- Cu(100) with 1.0 F per nm² on its terrace, etch step *CuF + *F → CuF2(g) (the Cu is an adatom, and takes F from the terrace), 1.01 nm² cell: transition-state theory on RPBE//r2SCAN+rVV10 (remark: not checked against measurements; a higher saddle may lie on the way; the products lie above the transition state) log10 of the rate constant of crossing the barrier in s⁻¹ (25 °C) 9.8, log10 of the rate constant of crossing the barrier in s⁻¹ (250 °C) 11.1, log10 of the rate constant of crossing the barrier in s⁻¹ (600 °C) 11.9
- Cl-terminated Si(001)-(2×1), reaction SiCl2(g) + Cl* → SiCl3* (insertion in a surface bond) at a surface Ge atom next to Ge, slab model with a 2.36 nm² lateral cell: transition-state theory on ωB97M-V//r2SCAN+rVV10 with a CCSD(T) cluster correction (remark: not checked against measurements) log10 of the rate constant of crossing the barrier in s⁻¹ (from the adsorbed state, 800 °C) 9.9
- H-terminated Si(001)-(2×1), reaction GeCl4(g) + H* → GeCl3* + HCl(g) (exchange with a surface group; the two bonds swap partners) at a surface Si atom, slab model with a 2.36 nm² lateral cell: transition-state theory on HSE06-D3(BJ)//r2SCAN+rVV10 (remark: not checked against measurements) log10 of the rate constant of crossing the barrier in s⁻¹ (from the adsorbed state, 800 °C) 6.0, log10 of the rate constant of crossing the barrier in s⁻¹ (from the adsorbed state, 1000 °C) 7.2
- beta-Si3N4 (0001) surface, 6.0 NH2/nm² + 6.0 NH/nm², reaction N-H* + SiH(NMe2)3 → N-Si(NMe2)3* + H2 (first ligand exchange), slab model with a 1.50 nm² lateral cell: transition-state theory on ωB97M-V//r2SCAN+rVV10 (remark: r2SCAN+rVV10 missed its lab check on barriers) log10 of the rate constant of crossing the barrier in s⁻¹ (from the adsorbed state, 100 °C) -14.8, log10 of the rate constant of crossing the barrier in s⁻¹ (from the adsorbed state, 200 °C) -9.1, log10 of the rate constant of crossing the barrier in s⁻¹ (from the adsorbed state, 300 °C) -5.3, log10 of the rate constant of crossing the barrier in s⁻¹ (from the adsorbed state, 400 °C) -2.7
- bare Co(0001), reaction Ru(dmbd)(CO)3 → Ru(dmbd)(CO)2* + CO* (dissociative adsorption; dmbd = 2,3-dimethylbutadiene), 0.84 nm² cell: transition-state theory on rev-vdW-DF2//r2SCAN+rVV10 (remark: r2SCAN+rVV10 missed its lab check on barriers) log10 of the rate constant of crossing the barrier in s⁻¹ (from the adsorbed state, 100 °C) 11.7, log10 of the rate constant of crossing the barrier in s⁻¹ (from the adsorbed state, 200 °C) 12.0
- clean TiO2-terminated (001) surface of tetragonal SrTiO3, etch step *OH + *OH → *O + H2O(g) (H2O forming from OH and a neighbouring OH; once the site has reacted with 2 HBr), periodic surface cell, 1.21 nm² in area: transition-state theory on rev-vdW-DF2//r2SCAN+rVV10 (remark: not checked against measurements; the initial surface may have a lower form; the products lie above the transition state) log10 of the rate constant of crossing the barrier in s⁻¹ (25 °C) 0.4, log10 of the rate constant of crossing the barrier in s⁻¹ (250 °C) 5.7, log10 of the rate constant of crossing the barrier in s⁻¹ (600 °C) 8.5
- fluorinated bixbyite In2O3(111), with 3.4 F per nm², ligand transfer F* + Sn(acac)2 → acac* + SnF(acac), which hands acac to a top In atom (originally bonded to 3 O and 3 F), 1.78 nm² cell: transition-state theory on HSE06-D3(BJ)//r2SCAN+rVV10 (remark: r2SCAN+rVV10 missed its lab check on barriers; a higher saddle may lie on the way; a lower path may exist; the barrier may be largely the molecule's release from another site; the products lie above the transition state) log10 of the rate constant of crossing the barrier in s⁻¹ (from the adsorbed state, 150 °C) 1.8, log10 of the rate constant of crossing the barrier in s⁻¹ (from the adsorbed state, 250 °C) 3.9, log10 of the rate constant of crossing the barrier in s⁻¹ (from the adsorbed state, 350 °C) 5.3
- amorphous SiO2 surface with an OH density of 4.1 nm⁻², reaction O-H* + O-HfCl3* → (O)2HfCl2* + HCl (later ligand exchange; following O-H* + HfCl4 → O-HfCl3* + HCl; the grafted Hf is bonded to one O and one OH of the surface), slab model with a 1.45 nm² lateral cell: transition-state theory on rev-vdW-DF2//r2SCAN+rVV10 (remark: r2SCAN+rVV10 missed its lab check on barriers; a higher saddle may lie on the way; one patch of a glass that a learned potential made; the products lie above the transition state) log10 of the rate constant of crossing the barrier in s⁻¹ (100 °C) 8.6, log10 of the rate constant of crossing the barrier in s⁻¹ (200 °C) 9.7, log10 of the rate constant of crossing the barrier in s⁻¹ (300 °C) 10.5, log10 of the rate constant of crossing the barrier in s⁻¹ (400 °C) 11.0